DFT results

compound; symmetry; method; remark; result; experiment
Ni₈Y₃(100) surface; Im3̄m, no. 229; r²SCAN; -; surface formation energy 1.65 J m-2; -
Al₂Fe₃NO₂; I4̄m2, no. 119; r²SCAN; the magnetic order is undecided; "largest site-resolved magnetic moment 3.12 Bohr magnetons; Js 1.14 T; magnitude of the spin polarisation P at the Fermi energy 61 %; min(E_non-FM) − EFM 0.0 meV per magnetic atom"; -
rhombohedral AlBiO₃; R3c, no. 161; HSE06; -; "calculated smallest valence-to-conduction band separation at the same k-point 4.22 eV; calculated band-gap energy (incl. SOC) 3.82 eV; volumetric mass density 8.49 g/cc; E_compound − E_competing phases 70 meV atom⁻¹"; density 8.201 g/cm³ (perovskite, from unit-cell volume)
BiCs₅O₄; C2/m, no. 12; HSE06; -; "calculated smallest valence-to-conduction band separation at the same k-point 2.18 eV; calculated band-gap energy (incl. SOC) 2.14 eV"; -
LaPO4; P21/c; r²SCAN; -; formation energy per atom -3.30 eV/atom; formation enthalpy -1912.5 kJ/mol (monoclinic, 298 K)
Ba2LuAgO3Te; P4/nmm; SCAN; -; formation energy per atom -2.58 eV/atom; -
ScFeGe; Pnma; r²SCAN; -; calculated band gap Eg 0.00 eV; -
FePPd; P6̄2m, no. 189; r²SCAN; -; "volumetric mass density 8.39 g/cc; E_compound − E_competing phases 50 meV atom⁻¹; cohesive energy 4.44 eV/atom; DOS at the Fermi level 0.47 per eV per atom"; -
SnV2Br6; P-1; r2SCAN+rVV10; -; min(E_non-FM) − EFM -105 meV per magnetic atom; -
Np₂Y; Cmmm, no. 65; r²SCAN; -; net magnetic moment μ 0.00 μ_B/atom; -
AcBrS; Pnma, no. 62; r2SCAN+rVV10; -; "shear modulus G 23 GPa; E-modulus 60 GPa"; -
InK₅Mo₄O₁₆; C2/c, no. 15; r²SCAN; -; calculated smallest valence-to-conduction band separation at the same k-point 3.99 eV; -
MgN₄Zr₃; P6₃/mmc, no. 194; r²SCAN; -; "volumetric mass density 6.25 g/cc; E_compound − E_competing phases 25 meV atom⁻¹; cohesive energy 6.53 eV/atom; DOS at the Fermi level 0.10 per eV per atom"; -
Ag₃AuBi₃Cr₁₆KO₅₆; I4, no. 79; r²SCAN; -; net magnetic moment μ 0.00 μ_B/atom; -
Al₅ZnZr₈(010) surface; Cmmm, no. 65; r²SCAN; -; surface formation energy 1.95 J m-2; -
YZr2N; Cmmm; r²SCAN; -; net magnetic moment μ 0.00 μ_B/atom; -
BGe₁₅Nb₃₁V; Cm, no. 8; r²SCAN; -; formation energy per atom -0.50 eV/atom; -
Na2LaAcO2N2H2; P-3m1; r²SCAN; -; V/N 14.7 Å3/atom; -
As₁₆Cd₇Mo; I222, no. 23; r2SCAN+rVV10; -; "largest site-resolved magnetic moment 2.52 Bohr magnetons; Js 0.00 T; min(E_non-FM) − EFM -2 meV per magnetic atom"; -
Cd₁₆PdTe₁₆(101̄1) surface; R3m, no. 160; r²SCAN; -; surface formation energy 0.26 J m-2; -
La2YO4Br; P4/mmm; r²SCAN; -; V/N 18.9 Å3/atom; -
CdMg₂Te₃; Cc, no. 9; HSEsol; -; formation energy per atom -0.86 eV/atom; -
SrTa2O6; I4/mmm; HSE06; -; net magnetic moment μ 0.00 μ_B/atom; -
BeSe₁₀Te₂Zn₁₁; P3m1, no. 156; r²SCAN; -; "volumetric mass density 5.28 g/cc; cohesive energy 2.85 eV/atom"; -